Compound, Symmetry, Case, Theory, Calculated bandgap energy [eV]
triclinic C16H10ZnN4O2, #2, +2.4% axial strain along [100] at fixed cross-section, HSE06+D3, 3.53
tetragonal Cd5OTe4, #119, uniaxial strain ε = -3.6% along [001], GW (G0W0@r²SCAN), 1.36